Calculated properties

CsCuNa<sub>2</sub>O<sub>2</sub> in I4/mmm; GAM; bulk modulus 34 GPa
As<sub>3</sub>In<sub>4</sub>P in C2/m; PET-OMat-S (machine-learned potential); bulk modulus 59 GPa